| crystal | symmetry | functional | volume [Å³ per atom] |
|---|---|---|---|
| NdPt3Cu2 | P6/mmm, hexagonal | r²SCAN | 17.1 |
| RbLi2PS4 | I-42m, tetragonal | r²SCAN+rVV10 | 22.1 |